Calculated properties

compound; space group; system; theory; remark; substitutional energy [eV]
rhombohedral perovskite BiAlO₃; -; Li_Bi center, substitution level 1/8; GGA-PBEsol; -; 1.54
Hf2ZrTiN4; P4/mmm; B substituting for N (next to 4 Hf and 2 Zr), 1 in 16; MACE-MPA-0 (machine-learned potential); -; 2.04
stannite-type copper cadmium tin selenide; -; vanadium replacing Cu, substitution level 1/8; GGA-PBEsol; doubtful; 0.80
CaLaPt₄Sn₂; P-6m2, no. 187; Sb_Sn center, substitution level 1/8; r2SCAN+D3(BJ)-ATM; -; 0.07
Zn3Ga2Se6; R3; B substituting for Zn, 1 in 9; GGA-PBEsol; -; 2.76
SrRhAl₄Si₂; P4/mmm, no. 123; Hg_Al center, substitution level 1/16; optB88-vdW; doubtful: it includes the strain energy of another functional's geometry; 1.21
Ca₃PdGa₃Ge₂; P31m, no. 157; Si_Ge center, substitution level 1/6; optB88-vdW; doubtful: it includes the strain energy of another functional's geometry; 0.32
Zr₆CoSi₂; P31m, no. 157; Pt_Co center, substitution level 1/6; r²SCAN; -; -1.77
Sc₂MnRh₅B₂; P4/mbm, no. 127; vanadium replacing Mn, substitution level 1/4; GGA-PBEsol; not the ground state; -0.45
Sc2O2ClBr; -; Te substituting for Br in a sheet, 1 in 4; MS-PBEl; doubtful: it includes the strain energy of another functional's geometry; 2.68
In₃Ga₄AlN₈; R3m, no. 160; Ge_In center (site 2 of 3), substitution level 1/9; HSE; doubtful: it includes the strain energy of another functional's geometry; -0.29
TaWMo4Al2; R-3m; Zr substituting for Ta, 1 in 4; MACE-MPA-0 (machine-learned potential); -; 0.63
Zr₃Al₂O; P4₁32, no. 213; S_O center, substitution level 1/4; GGA-PBEsol; -; 2.34
Hf₂Ge; I4/mcm, no. 140; Cu_Ge center, substitution level 1/8; r2SCAN+SOC; doubtful: it includes the strain energy of another functional's geometry; 1.98
Rh₂PtCuAl₈; C222, no. 21; Pd_Cu center, substitution level 1/4; BEEF-vdW; doubtful: it includes the strain energy of another functional's geometry; -1.03
PtPd₂Al; I4/mcm, no. 140; Ag_Pt center, substitution level 1/8; r2SCAN+rVV10; -; 0.63
ZnMoO4; P21/c; Cr substituting for Mo, 1 in 4; GGA-PBEsol; -; 1.04
NbWIr₃Co₃; Amm2, no. 38; Rh_Ir center (site 1 of 2), substitution level 1/12; SOGGA; doubtful: it includes the strain energy of another functional's geometry; 0.15
NbVO₅; Pnma, no. 62; C_O center (site 3 of 4), substitution level 1/20; GGA-PBEsol; -; 8.02
Sn₃O₄ (tritin tetraoxide); P2₁/c, no. 14; Si_Sn center (3-fold site), substitution level 1/12; HSE; doubtful: it includes the strain energy of another functional's geometry; -0.70
TiMoAlN; P6₃mc, no. 186; Sb_Mo center, substitution level 1/8; HSE; -; 3.76
CrFe₂AlB₄; Pmmm, no. 47; Ga_Al center, substitution level 1/4; r²SCAN; -; 0.87
Be₅Zn₅S₈Te₂; Cm, no. 8; Cu_Zn center (site 3 of 5), substitution level 1/10; HSE; doubtful: it includes the strain energy of another functional's geometry; 0.97
GeSi₅C₂; P3m1, no. 156; P_C center (next to 4 Si), substitution level 1/8; HSE; doubtful: it includes the strain energy of another functional's geometry; -0.72